{"compound": "reaction CH3* → CH2* + H* on Si-terminated MnP-type RhSi(011) (axes b < a < c) precovered with 8.8 CH3 per nm²", "system": "1.58 nm² cell", "method": "harmonic transition-state theory on rev-vdW-DF2", "remark": "this method missed its lab check on clean surfaces' barriers; the layer rearranges into a lower form than its reference; the layer has a lower arrangement that the search missed; counts from the reactant's rearranged layer; the search may have missed a lower arrangement of the layer", "log10(k1/s⁻¹), forward step, T = 200 °C": 6.0, "log10(k1/s⁻¹), forward step, T = 300 °C": 7.2, "log10(k1/s⁻¹), forward step, T = 400 °C": 8.1}
{"compound": "monoclinic BiSbTe3", "space_group": "P2/m", "system": "substitutional Ba impurity at the Sb site (BaSb), an ordered alloy", "method": "r2SCAN+rVV10", "QTAIM charge of the Ba atom with the defect in the -1 charge state [e]": 1.33}
{"compound": "4H-silicon carbide", "system": "Ga–O complex (GaSi–OC), 4H polytype, charge 0, spin 1/2, on the hexagonal site of Si and the quasi-cubic site of C, about C1 symmetry, nucleus: O with 2 Si at 1.76 Å and 1 Ga at 2.15 Å, part of the defect, 2.45 Å from the atom with the most spin", "method": "hybrid DFT (HSE06)", "isotropic hyperfine interaction with the oxygen-17 nucleus [MHz]": -243, "anisotropic ¹⁷O hyperfine coupling constant b (A∥ = a + 2b) [MHz]": -7.45, "site spin magnetisation (Voronoi-cell integration) [electrons]": 0.099, "Ns↑ − Ns↓ in the atom's PAW sphere [electrons]": 0.025, "spin-up minus spin-down p occupation in the atom's PAW sphere [electrons]": 0.034}
{"compound": "amorphous In-Ga oxide (In:Ga = 2:1)", "system": "O atom (bonded to 2 In and 1 Ga; 2.48 Å from the defect) at an O vacancy (charge +2; the missing O was bonded to 4 In; nearest metals In at 2.3 Å, In at 2.3 Å, In at 2.5 Å, In at 2.7 Å and Ga at 3.8 Å)", "method": "DFT (r2SCAN)", "remark": "not checked against measurements; a learned potential made the glass; without the cell's charged background, about 0.2 eV higher per unit of positive charge; with the core hole its sign may differ", "initial-state O 1s core-level binding energy shift relative to the O average in the defect-free film [eV]": 0.33, "change in the atom's initial-state O 1s binding energy on introducing the defect [eV]": 0.49}
{"compound": "an extra Li atom in amorphous W4N", "system": "relaxed from the largest voids, mean over sites", "method": "DFT (r2SCAN)", "remark": "a learned potential made the glass", "Li Bader charge in the transition state for the lowest-barrier migration hop [e]": 0.81, "Bader volume of Li at the saddle point of the lowest-barrier hop [Å3]": 2.6, "m_Li at the transition state (TS) of the lowest-barrier hop [Bohr magnetons]": 0, "nearest-neighbour distance of Li at the saddle point of the lowest-barrier hop [Å]": 1.92}
{"compound": "wurtzite beryllium oxide", "system": "substitutional Ga impurity at the Be site (GaBe), charge -1, no free-carrier scattering, 1e20 defects/cm³", "method": "PBEsol (partly with r2SCAN force constants) + T-matrix and Boltzmann transport", "remark": "the same calculation in r2SCAN missed its lab check on dopants that give free carriers; the defect's scattering is probably a little low", "mean phonon-defect scattering rate τ⁻¹ at a frequency of 3 THz [ns⁻¹]": 540, "mean phonon-defect scattering rate τ⁻¹ at a frequency of 4 THz [ns⁻¹]": 88, "mean phonon-defect scattering rate τ⁻¹ at a frequency of 6 THz [ns⁻¹]": 110, "mean phonon-defect scattering rate τ⁻¹ at a frequency of 8 THz [ns⁻¹]": 180, "mean phonon-defect scattering rate τ⁻¹ at a frequency of 12 THz [ns⁻¹]": 180, "mean phonon-defect scattering rate τ⁻¹ at a frequency of 16 THz [ns⁻¹]": 190}
{"compound": "clean GaN(10-10), strained by +1.5% in its plane", "system": "reaction Ga(CH3)3(g) → Ga(CH3)2* + CH3* (dissociative adsorption; Ga(CH3)2 goes to the N atom and CH3 to the Ga atom) at two bonded surface atoms (bare Ga and bare N), 1.35 nm² cell", "method": "HSE06-D3(BJ)//r2SCAN+rVV10", "remark": "not checked against measurements", "energy of adsorption before reaction, with negative values for bound states [eV]": -1.73, "ΔE_rxn from the separated reactants to the product [eV]": -2.65}
{"compound": "Cl loss from adsorbed NiCl2 to give NiCl* and Cl* on the Al/Ni termination of NiAl(110) after preadsorption of 5.3 C2H5/nm²", "system": "0.94 nm² cell", "method": "harmonic transition-state theory on RPBE//rev-vdW-DF2", "remark": "the layer has a lower arrangement that the search missed; the saddle has no imaginary mode on a rigid slab; counts from the reactant's rearranged layer; the top may be too high, as its layer is in a higher form than the reactant's", "log10(reaction probability per collision from the gas) at 300 °C, site blocking by the layer ignored": -2.4}
{"compound": "InAlP2 in space group P-4m2 doped to 1.4×10²¹ cm⁻³ with Te on the P sublattice (6.25% of sites)", "system": "ordered alloy, periodic array of neutral dopants, at the undoped r2SCAN lattice, site symmetry mm2", "method": "DFT (r2SCAN)", "remark": "not checked against measurements", "mean radius R1 of the first coordination shell of Te [Å]": 2.767, "smallest first-neighbour distance around tellurium [Å]": 2.686, "maximum nearest-neighbour distance of Te [Å]": 2.848, "Te displacement from the substitutional site [Å]": 0.04, "mean bond distance between the atom to be replaced and its first neighbours in the perfect host crystal [Å]": 2.463}
{"compound": "a CuInP2S6-type monolayer of CuInP2Se6", "system": "at -1% biaxial strain, in a form with the mobile ion in the middle plane, moved towards the other metal, on the polar form's lattice", "method": "DFT (LDA)", "remark": "not checked against measurements", "total energy referenced to the polar configuration [meV per 10-atom cell]": 37.85}
{"compound": "In-substituted wurtzite GaN (8.33% cation-site substitution)", "system": "(0001) film at -3% biaxial strain, one quasi-random Ga44In4N48 cell, lowest unconstrained path found for polarization reversal in 48 formula units", "method": "HSE06 on r2SCAN+rVV10 geometries", "calculated energy band gap (at the transition state) [eV]": 3.03}
{"compound": "wurtzite AlN", "space_group": "P63mc", "system": "Y on Al's site, net spin 1 μB at charge +1 and 0 μB at charge 0", "method": "DD-r2SCAN", "remark": "such values missed their lab check", "Eem for electron capture at q = +1 (vertical, if radiative) [eV]": 5.16, "vertical hole photoionization energy of the defect in charge state +1 [eV]": 1.49}
{"compound": "rutile tin dioxide", "system": "substitutional Sc impurity at the Sn site (ScSn), net spin 1 μB at charge 0 and 0 μB at charge -1", "method": "DD-r2SCAN", "remark": "such values missed their lab check", "effective phonon frequency ħΩ for charge state 0 in the 0/-1 configuration coordinate diagram [meV]": 28, "reorganisation energy λ for q = -1, starting at the q = 0 equilibrium geometry [eV]": 1.38, "dimensionless Huang–Rhys coupling constant S for the defect relaxing in charge state -1 from its charge 0 geometry": 37, "effective phonon frequency ħΩ for charge state -1 in the 0/-1 configuration coordinate diagram [meV]": 32, "emission linewidth at 0 K for electron capture by the 0 charge state [eV]": 0.55}
{"compound": "isolated Co adatom on Cu(100) with 0.25 ML of Co substituted into the surface layer", "method": "r2SCAN+rVV10", "remark": "not checked against measurements; the program warned about an electronic state; the added element's arrangement is assumed", "Ea for hopping along the fast-diffusion direction [eV]": 0.703}
{"compound": "bare TiN(100) surface", "system": "C atom (in C4H12NSi; bonded to 3 H and C; one of 2 alike) of the adsorbed product of the step SiH2(NEt2)2 → SiH2(NEt2)* + NEt2*, coverage 0.86 per nm²", "method": "r2SCAN on r2SCAN+rVV10 geometries", "remark": "the program warned about the relaxation's electronic state; the product may have lower forms; the hole is probably overscreened in this small cell", "Bader atomic charge q(C) in the core-hole final state, hole charge counted [e]": -1.14, "screening electrons gained by the adsorbate with the core hole (Bader count, which overstates charge transfer)": 0.57}
{"compound": "α-quartz germanium dioxide", "system": "substitutional Be impurity at the Ge site (BeGe)", "method": "DD-RSH-CAM", "distance between Be and its nearest neighbor O in the 0 charge state [Å]": 1.51, "Δr(Be) from the lattice site, q = 0 [Å]": 0.19, "distance between Be and its nearest neighbor O in the -1 charge state [Å]": 1.53, "Δr(Be) from the lattice site, q = -1 [Å]": 0.40, "distance between Be and its nearest neighbor O in the -2 charge state [Å]": 1.60, "Δr(Be) from the lattice site, q = -2 [Å]": 0.03}
{"compound": "β-Si3N4(0001) with surface densities of 6.0 nm⁻² for NH2 and 6.0 nm⁻² for NH", "system": "band of the Si-N stretch of NH2 bonded to Si (mixed with the motion of the slab's own bonds; one mode per cell) at the reacting site after the step N-HfCl3* + N2H4 → N-HfCl2(NHNH2)* + HCl (earlier: HfCl4 binds at N-H and loses Cl as HCl), 1.5 nm² cell", "method": "rev-vdW-DF2", "remark": "the product may have lower forms", "mean length of the bonds involved in the stretch [Å]": 1.717}
{"compound": "tetragonal Al3Ru2", "space_group": "I4/mmm", "system": "C bound to the Ru vacancy", "method": "PBEsol on rescaled r2SCAN geometries", "remark": "not checked against measurements", "base-10 logarithm of the number of vacancies per host atom needed to bind half of the carbon atoms at 100 °C": -7.3, "base-10 logarithm of the number of vacancies per host atom needed to bind half of the carbon atoms at 400 °C": -4.3, "base-10 logarithm of the number of vacancies per host atom needed to bind half of the carbon atoms at 800 °C": -2.9}
{"compound": "the transition state of the gas-phase ligand exchange Co(CH2CHCH2)(CO)3 + Al(C2H5)3 → Co(C2H5)(CO)3 + Al(CH2CHCH2)(C2H5)2", "system": "singlet path, step 2 of 2", "method": "ωB97X-D3(BJ)", "imag. freq. (abs. value) [cm^-1]": 343, "Co···Al separation in the additional bonding contact between the reactants [Å]": 2.67, "Mayer bond order for the additional inter-reactant Co-Al bond": 0.22, "Σq_Hirshfeld (atoms of reactant 1) [e]": 0.10}
{"compound": "the reactant complex of the gas-phase oxidative addition Ru(CH2CHCH2)2 + H2O → RuH(CH2CHCH2)2(OH)", "system": "singlet", "method": "ωB97M-V//ωB97X-D3(BJ)", "remark": "not checked against measurements", "ΔH_298 with respect to the isolated reactants [kJ mol⁻¹]": -57.9}
{"compound": "amorphous indium gallium zinc oxide with an atomic ratio of In:Ga:Zn = 3:1:1", "system": "O atom (bonded to 3 In; 3.72 Å from the defect) at an O vacancy with one H 3.4 Å away (charge -1; as H on metal; the missing O was bonded to 2 In, 1 Ga and 1 Zn; the metals nearest to the vacant site are In at 1.9 Å, In at 1.9 Å, In at 2.5 Å, Zn at 2.5 Å and Ga at 3.3 Å)", "method": "HSE06 on r2SCAN geometries", "remark": "such values missed their lab check; a learned potential made the glass; metals trap two of the electrons, and in HSE06 such forms are almost never as stable as charge +1", "C_Q(¹⁷O) [MHz]": 5.42}
{"compound": "wurtzite ZnO with Na on 25% of the cation sites and B on 25% of the cation sites", "system": "stress-free, one quasi-random Zn24Na12B12O48 cell", "method": "r2SCAN+rVV10", "remark": "not checked against measurements", "open-circuit longitudinal sound velocity along the c axis [km/s]": 5.34}
{"compound": "trigonal ditungsten carbide", "space_group": "P-31m", "system": "migration of the Cd interstitial", "method": "optB86b-vdW on r2SCAN geometries", "remark": "not checked against measurements", "Em in the (001) plane [eV]": 1.28, "Em (3D) [eV]": 3.13, "transition-state solution energy of Cd, highest saddle, vs. elemental bulk Cd [eV]": 8.15}
{"compound": "the aqueous cleavage of the Ge-O bond of GeH3-OH by acid hydrolysis with H3O⁺", "system": "3 further explicit waters, etchant at 1 mol/L, associative path", "method": "ωB97M-V/C-PCM//B3LYP-D4", "remark": "this method missed its lab check", "Gibbs energy change ΔG for forming the prereaction complex from the separated reactants at 25 °C [kJ mol⁻¹]": 20.9, "activation free energy ΔG‡ from the isolated reactants to TS1 at 25 °C (H transfer with formation of the Ge-O bond) [kJ mol⁻¹]": 30.4, "Gibbs free energy of the intermediate (adduct) relative to the separated reactants at 25 °C [kJ mol⁻¹]": 19.1, "Gibbs free energy of TS2 (Ge–O bond cleavage with H transfer) relative to the separated reactants at 25 °C [kJ mol⁻¹]": 33.4, "ΔGPC relative to isolated reactants (T = 25 °C) [kJ mol⁻¹]": 20.2}